Calculated properties

formula & system & theory & remark & result \\
\hline
a free-standing (110) film of 12 cation layers cut from tetragonal (P42/nmc) ZrO2 & indexed on a 3.6 × 3.6 × 5.2 Å cell, bare & r²SCAN+rVV10 & not checked against measurements; it may have no barrier to the lower form; only metastable & effective co-ordination number of cation layer 1, counting inwards from each face and averaging the two 4.7; effective co-ordination number of cation layer 2, counting inwards from each face and averaging the two 6.0; effective co-ordination number of cation layer 3, counting inwards from each face and averaging the two 6.7; effective co-ordination number of cation layer 4, counting inwards from each face and averaging the two 6.8; effective co-ordination number of cation layer 5, counting inwards from each face and averaging the two 6.7; effective co-ordination number of cation layer 6, counting inwards from each face and averaging the two 6.7 \\
substrate-free HfO$_2$ film with a thickness of 2 cation layers, cut parallel to the (010) plane of the polar Pca21 crystal & polar axis c, with 2 × (O replaced by 2 F) on each face per 26 Å² cell & r²SCAN+rVV10 & not checked against measurements; the film left that phase as it relaxed, and what it became depends on the search & effective co-ordination number of cation layer 1, counting inwards from each face and averaging the two 6.9 \\
a free-standing (100) film of 8 cation layers cut from tetragonal (P42/nmc) Hf0.5Zr0.5O2 & indexed on a 3.6 × 3.6 × 5.2 Å cell, Hf and Zr in alternate planes, with 3 H2O taken up on each face per 37 Å² cell & r²SCAN+rVV10 & not checked against measurements; it may have no barrier to the lower form; only metastable & effective co-ordination number of cation layer 1, counting inwards from each face and averaging the two 6.3; effective co-ordination number of cation layer 2, counting inwards from each face and averaging the two 7.1; effective co-ordination number of cation layer 3, counting inwards from each face and averaging the two 6.6; effective co-ordination number of cation layer 4, counting inwards from each face and averaging the two 6.8 \\